First-principles data

| compound | space group | method | result |
|---|---|---|---|
| cesium thallium mercury fluoride (Cs2TlHg2F7) | I4/mmm | r²SCAN | conduction-band effective mass 0.81 m_0 |
| Rh-Zn-Ga compound RhZn3Ga | P213 | r²SCAN | ⟨V_Bader⟩(Rh) 17.8 Å3; ⟨V_Bader⟩(Zn) 13.5 Å3; ⟨V_Bader⟩(Ga) 12.9 Å3 |
| ordered Ba0.5Ca0.5PdIn | P-3m1 | r²SCAN | optical absorption per unit volume of a small spherical particle in water between 400 and 700 nm 32 μm²/μm³; optical absorption per unit volume of a small spherical particle in water between 700 and 1350 nm 5.4 μm²/μm³ |
| ZrK2Br4Cl2 | C2/m | r2SCAN+rVV10 | conduction-band effective mass 2.00 m_0 |
| ordered Mg3In0.5Ga0.5 | P4/mmm | r²SCAN | real part of the dielectric function at 633 nm -29; Im(ε) at 633 nm 17 |
| MnFe | P-3m1 | r²SCAN | CIELAB lightness L* 80; a* value 1; CIELAB b* (+ yellow, − blue) 2; CIELAB chroma C* 2 |
| NiV3O8 | C2 | HSE06 | theoretical energy band gap 2.33 eV |
| Pb2Cs3I2Br5 | I4/mmm | r2SCAN+rVV10 | hole eff. mass (ab plane) 0.24 m_0 |